Simulation summary

At the LAK on r2SCAN geometries level, an O atom (bonded to 2 Ga and 1 Zn; 3.13 Å from the defect) at an O vacancy (charge 0; the missing O was bonded to 2 Ga and 1 Zn; nearest metals Ga at 1.6 Å, Ga at 1.7 Å, Zn at 2.6 Å, Ga at 3.3 Å and Zn at 3.5 Å) in low-density a-InGaZnO₄ model with ρ = 5.24 g·cm⁻³ (remark: such values missed their lab check; a learned potential made the glass) shows a quadrupole coupling C_Q of ¹⁷O of 5.10 MHz.